Calculated properties

Formula & Space group & Case & Method & Remark & Result \\
\hline
Al$_7$ScN$_8$ & No. 8 & Ir on the Sc site, an ordered alloy & r²SCAN & the spin is unsure & unpaired electrons (charge +3) 1; unpaired electrons (charge +2) 0.0; unpaired electrons (charge +1) 1; unpaired electrons (charge 0) 2; unpaired electrons (charge -1) 3; unpaired electrons (charge -2) 2 \\
InAl3P4 & P-43m & interstitial Pd, an ordered alloy & r²SCAN & the spin is unsure; a lower state may be missing & unpaired electrons (charge +1) 1; unpaired electrons (charge 0) 0.0; local moment on the Pd atom (charge +1, in its PAW sphere) 0.22 μB \\